Calculated properties

Crystal  Symmetry  Functional  Remark  net magnetization [μB per atom]
Mn4GeS8  F222  r2SCAN  -  0.00
CsNa2Cu2Cl7  #13  r2SCAN+rVV10  -  0.00
K2VBr4F2  #139  r2SCAN+U+rVV10  -  0.00
PaZrIr6  #123  r2SCAN  -  0.00
ordered Na1.5Li0.5GeO3  #4  r2SCAN  -  0.00
ordered K0.2Na0.8Cl  #139  r2SCAN+rVV10  -  0.00
K2CaC4  #224  r2SCAN  -  0.00
LuFe4Si2  #136  r2SCAN  -  1.33
beta-ThCl4  -  PBE  -  0.00
Y5Ru4C8I2  #12  PBE  -  0.00
Ba2MnTcO6  #166  r2SCAN+U  -  0.00
LiBaVS4  P4/nbm  PBE  -  0.00
Sr2Ag(BO3)2  #12  r2SCAN  -  0.00
Ti7W  #229  r2SCAN  -  0.00
LaZnNS  P63mc  r2SCAN+rVV10  -  0.00
Eu2(CO3)F2  #42  r2SCAN  the magnetic order is undecided  1.75